* HfSe4Ta, Cl_Se (next to 1 Hf and 2 Ta) in a sheet, doped with 6.25% chlorine: GGA-PBE electron work function 4.8 eV
* orthorhombic CHfN2Zr2 (0 1 0) [Immm, no. 71], 9.2 Å thick film: GGA-PBE electron work function 2.5 eV
* WMoO6 [Amm2], sheet, 3 layers: rev-vdW-DF2 (remark: doubtful) electron work function 8.1 eV
* Hf3TiCN3 [P4mm], (110) surface, 4.5 Å film: GGA-PBE electron work function 2.8 eV
* SSeTi, neutral V_Se in a sheet, calculated in a cell of 36 atoms: GGA-PBEsol (remark: doubtful) electron work function 5.4 eV
* ZrSnSe2S2 [P2/m], sheet, 2 layers: PBE+D3(BJ) electron work function 5.8 eV
* AlCu [P-6m2], (11-20) surface, 4.1 Å film: r2SCAN meta-GGA electron work function 4.4 eV
* rhombohedral ClCuFH [R3m, no. 160], two-dimensional (2D) nanosheet, 2-layer: HSE06 hybrid DFT (remark: doubtful: the step to a band edge, which was taken from another method's bands, may not hold here) electron work function 10.2 eV
* orthorhombic AlCo2Pt (1 1 0) [Pmmm, no. 47], 8.5 Å thick film: GGA-PBEsol electron work function 5.0 eV
* trigonal GeSSe [P3m1, no. 156], two-dimensional (2D) nanosheet, 3-layer: PBE+D3 (remark: doubtful) electron work function 5.9 eV
* rhombohedral Al2CS (11-20) [R3m, no. 160], 5.1 Å thick film: GGA-PBEsol electron work function 4.4 eV
* monoclinic GeSiTiZr (0 1 0) [P21/m, no. 11], 3.7 Å thick film: GGA-PBE electron work function 4.1 eV